When Cl4 F2 Ir1 Rb2 (space group C2/m) is calculated with r2SCAN+rVV10, the formation energy from the elements is -1.8 eV atom⁻¹.

We ran r2SCAN on Bi6TiV2O16 (space group C2) and found that its formation energy from the elements is -2.0 eV atom⁻¹.

When As1 K1 Rh2 Sb1 (space group I4mm) is calculated with r2SCAN, the formation energy from the elements is -0.6 eV atom⁻¹.

We ran r2SCAN on Ho3 Pt1 (space group Pnma) and found that its formation energy from the elements is -0.8 eV atom⁻¹.

When Ba1 F8 Sr2 (space group Immm) is calculated with r2SCAN, the formation energy from the elements is -3.4 eV atom⁻¹.

We ran r2SCAN on Hf5Ge3B (space group P63/mcm) and found that its formation energy from the elements is -0.8 eV atom⁻¹.

When Al3 Cu1 Y8 (space group P6_3mc) is calculated with r2SCAN, the formation energy from the elements is -0.3 eV atom⁻¹.

When As2 Cl1 Gd5 O10 (space group C2/m) is calculated with r2SCAN, the formation energy from the elements is -3.1 eV atom⁻¹.

We ran r2SCAN on Ga1 Ir2 La1 Ti1 (space group I-4m2) and found that its formation energy from the elements is -0.9 eV atom⁻¹.

We ran r2SCAN on Pd1 Ru2 Y4 (space group R-3m) and found that its formation energy from the elements is -0.5 eV atom⁻¹.

We ran r2SCAN on ZrNi5Al4 (space group P4/mmm) and found that its formation energy from the elements is -0.6 eV atom⁻¹.

We ran r2SCAN+rVV10 on Al1 Sr2 Te5 Y1 (space group Cmc2_1) and found that its formation energy from the elements is -1.5 eV atom⁻¹.

When BaHfSe3 (space group P63/mmc) is calculated with r2SCAN+rVV10, the formation energy from the elements is -1.9 eV atom⁻¹.

We ran r2SCAN on Ga2 In1 La1 (space group P4/mmm) and found that its formation energy from the elements is -0.5 eV atom⁻¹.

When Cu2 Ni1 Y6 (space group Immm) is calculated with r2SCAN, the formation energy from the elements is -0.1 eV atom⁻¹.

We ran r2SCAN+U on Mn2 O7 Ta2 (space group C2/m) and found that its formation energy from the elements is -2.8 eV atom⁻¹.